DFT results

According to r2SCAN+U+rVV10, CoBi₂O₅ (P-1, triclinic) has a formation energy from the elements of -1.23 eV/atom.

At the DFT (r2SCAN) level, Y₅C₃As (Cmcm, orthorhombic) shows a ρ_calc of 5.24 g/cm^3, an atomization energy per atom of 5.89 eV/atom and a Fermi-level density of states of 0.035 per eV per atom.